According to PBEsol, CdHgZn6Se8 [P-42m] has a computed widest gap near the Fermi level of 0.772 eV and a computed gap between filled and empty levels of 0.772 eV.

According to HISS+SOC, the (100) surface of InGaWO6 [P-421m] (4.7 Å film) has a computed band gap of 4.58 eV.

At the r2SCAN level, the (010) YScO4 surface [Cm] (d_slab = 8.9 Å) shows a surface energy of 1.40 J/m2.

At the SOGGA level, Nb4RhPt3 [P4/mmm] shows a density of states within about 0.2 eV of the Fermi level of 0.713 states/eV per atom.

At the r2SCAN level, gallium incorporated on the indium sublattice in TiAl3-type Pd3In (sublattice concentration 1/8) shows a lattice constant a of 4.121 Å, a lattice constant c of 7.455 Å, a mean distance from the doped site to its 12 nearest neighbours of 2.781 Å and a change in volume per atom of -0.989 %.

According to LDA, calcium incorporated on the indium sublattice in rock-salt InP [Fm-3m] (sublattice concentration 1/16) has a density of states within about 0.4 eV of the Fermi level of 0.510 states/eV per atom.

According to PBEsol, germanium incorporated on the bismuth sublattice (next to 4 Bi and 4 La) in LaGaBi2 [P6/mmm] (sublattice concentration 1/24) (remark: doubtful) has a substitution energy of 0.64 eV.

According to r2SCAN+SOC, magnesium incorporated on the zirconium sublattice (next to 12 Zn and 4 Zr) in ScZr3Zn8 [P3m1] (sublattice concentration 1/9) has a density of states within about 0.4 eV of the Fermi level of 0.787 states/eV per atom.